Calculations on a (100)-oriented Ag₄Al₃ surface [Immm] (7.6 Å film) with hybrid DFT (HSE06) yield a density of states within about 0.2 eV of the Fermi energy of 0.243 states/eV per atom.

Calculations on the (110) surface of RhPtNiGa [F-43m] (6.3 Å film) with DFT (r2SCAN) yield a density of states within about 0.2 eV of the Fermi energy of 0.614 states/eV per atom, a near-EF spin polarization of -51.10 % and a largest local magnetic moment (spin contribution) of 1.065 μB.

With DFT-PBEsol, we obtain for Ag₅In₂Sn₂ [P-1] a density of states within about 0.2 eV of the Fermi energy of 0.274 states/eV per atom.

Calculations on a (001)-oriented Pd₅S₂ surface [C2/c] (13.4 Å film) with HSEsol yield a density of states within about 0.2 eV of the Fermi energy of 0.303 states/eV per atom.

Calculations on a (10-10)-oriented Mg₃Y₃PdCu₂ surface [P-62m] (12.8 Å film) with DFT (r2SCAN) yield a density of states within about 0.2 eV of the Fermi energy of 0.892 states/eV per atom.

With hybrid DFT (HSE06), we obtain for the (11-20) surface of Ti4SbN2S [P-6m2] (6.4 Å film) a density of states within about 0.2 eV of the Fermi energy of 0.376 states/eV per atom.

With DFT (r2SCAN), we obtain for a (100)-oriented Ta₃Pd surface [Cmmm] (8.6 Å film) a density of states within about 0.2 eV of the Fermi energy of 0.969 states/eV per atom.

Calculations on a (0001)-oriented RhZn₂Ga surface [P6₃/mmc] (4.0 Å film) with hybrid DFT (HSE06) (remark: doubtful) yield a density of states within about 0.2 eV of the Fermi energy of 0.470 states/eV per atom.

With hybrid DFT (HSE06), we obtain for a (100)-oriented YCo₂Ga₂ surface [P4/nmm] (4.0 Å film) a density of states within about 0.2 eV of the Fermi energy of 0.315 states/eV per atom.

Calculations on a (010)-oriented TaIr₅ surface [Cmmm] (11.6 Å film) with DFT (LDA) yield a density of states within about 0.2 eV of the Fermi energy of 0.872 states/eV per atom.

With GAM, we obtain for a (11-20)-oriented RuIr surface [P-6m2] (6.8 Å film) a density of states within about 0.2 eV of the Fermi energy of 1.564 states/eV per atom.

Calculations on BaPdGe₃ [I4mm] with DFT-PBEsol yield a density of states within about 0.2 eV of the Fermi energy of 0.357 states/eV per atom.

With r²SCAN+SOC, we obtain for a (001)-oriented Au₂Ag₃Zn₆ surface [C2/m] (10.0 Å film) (remark: doubtful) a density of states within about 0.2 eV of the Fermi energy of 0.279 states/eV per atom.

With DFT-PBEsol, we obtain for a (010) film of Ca₃PdCu (about 8 Å thick (on the ordered crystal's own axes)) a density of states within about 0.2 eV of the Fermi energy of 0.583 states/eV per atom.

With MS0, we obtain for a (11-20)-oriented BaInTeO₆ surface [P312] (10.9 Å film) a density of states within about 0.2 eV of the Fermi energy of 1.114 states/eV per atom.

Calculations on a (100)-oriented ThAsS surface [P4/nmm] (9.9 Å film) with DFT (r2SCAN) yield a density of states within about 0.2 eV of the Fermi energy of 0.408 states/eV per atom.

Calculations on Hf2TaS4Se2 [C2/m] with DFT (LDA) yield a density of states within about 0.2 eV of the Fermi energy of 0.342 states/eV per atom.

Calculations on a (110) film of Nb₂IrPd (about 8 Å thick, with Ta for the outermost Nb) with DFT (r2SCAN) yield a density of states within about 0.2 eV of the Fermi energy of 0.764 states/eV per atom.

Calculations on Ti₂W₂CN [I-4m2] with vdW-DF yield a density of states within about 0.2 eV of the Fermi energy of 0.744 states/eV per atom.

With WC, we obtain for the (010) surface of Pt5NiGe3 [Amm2] (5.8 Å film) a density of states within about 0.2 eV of the Fermi energy of 0.520 states/eV per atom.

Calculations on a (10-10)-oriented Sc₃RhIn₃Sn₂ surface [P-62m] (6.3 Å film) with HISS yield a density of states within about 0.2 eV of the Fermi energy of 0.566 states/eV per atom.

Calculations on La₂PtAs [Cmcm] with WC yield a density of states within about 0.2 eV of the Fermi energy of 0.720 states/eV per atom.

Calculations on a (10-10)-oriented Y₃IrAu₂In₃ surface [P-62m] (6.6 Å film) with DFT-PBEsol yield a density of states within about 0.2 eV of the Fermi energy of 0.968 states/eV per atom.

With HSE12s, we obtain for V₇Sn [I4/mmm] a density of states within about 0.2 eV of the Fermi energy of 0.841 states/eV per atom.

With optPBE-vdW, we obtain for Ti4Mo3 [Cm] a density of states within about 0.2 eV of the Fermi energy of 1.182 states/eV per atom.

With MGGAC, we obtain for Mg5Ag4Zn [P4/mmm] a density of states within about 0.2 eV of the Fermi energy of 0.241 states/eV per atom.

Calculations on a (10-10)-oriented ScAgSn surface [P6₃mc] (7.9 Å film) with DFT (LDA) yield a density of states within about 0.2 eV of the Fermi energy of 0.665 states/eV per atom.

With DFT-PBEsol, we obtain for a (10-10)-oriented La₂Pd₆Al surface [P-3m1] (9.9 Å film) a density of states within about 0.2 eV of the Fermi energy of 0.435 states/eV per atom.

Calculations on a (100) film of manganese aluminum (MnAl) (about 8 Å thick (on the ordered crystal's own axes), with In for the outermost Al) with hybrid DFT (HSE06) yield a density of states within about 0.2 eV of the Fermi energy of 0.406 states/eV per atom, a near-EF spin polarization of -24.39 % and a largest local magnetic moment (spin contribution) of 3.868 μB.

Calculations on a (010)-oriented PdAgS₄ surface [P2/c] (7.7 Å film) with DFT (r2SCAN) yield a density of states within about 0.2 eV of the Fermi energy of 0.537 states/eV per atom.

With DFT-PBEsol, we obtain for a (11-20) film of Y₂PtTe (about 12 Å thick (on the ordered crystal's own axes), with Ni for the outermost Pt) (remark: doubtful: the average over energy may be far from the value at the Fermi level itself, and can even change the other way) a density of states within about 0.2 eV of the Fermi energy of 0.429 states/eV per atom.

With hybrid DFT (HSE06), we obtain for a (100)-oriented Mg₈Bi surface [I4/mmm] (9.7 Å film) a density of states within about 0.2 eV of the Fermi energy of 0.381 states/eV per atom.